Computed values

- bare TiN(100), reaction [C4H7O2]* + MoCl5 → Cl* + [C4H7O2]MoCl4* at a full inhibitor layer of butanoic acid (bound by nPrCOOH → C4H7O2* + ½ H2; 5.6 per nm²), 1.78 nm² cell, gas at 10 Pa: transition-state theory on rev-vdW-DF2//r2SCAN+rVV10 (remark: not checked against measurements; each molecule is taken to wait as the bound ion; from a constrained structure, not a true saddle; the adsorbed precursor is ionized, so this holds only at about one per cell; with estimated vibrations) Arrhenius activation energy of the reaction from the adsorbed state (400 °C) 3.83 eV, log10 of the rate constant of the reaction from the adsorbed state in s⁻¹ (400 °C) -17.9
- amorphous HfO₂ with 6.7 OH/nm², reaction [C6H5O3P]H* + Hf(NMe2)4 → [C6H5O3P]Hf(NMe2)3* + HNMe2 (Hf(NMe2)4 = tetrakis(dimethylamido)hafnium) at a full inhibitor layer of phenylphosphonic acid (bound by PhPO3H2 + OH* → PC6H5O3* + H* + H2O; 3.3 per nm²), lateral cell area: 1.19 nm²: rev-vdW-DF2//r2SCAN+rVV10 (remark: not checked against measurements; one patch of a glass that a learned potential made) reaction energy (from the separated reactants to the adsorbed products) -0.36 eV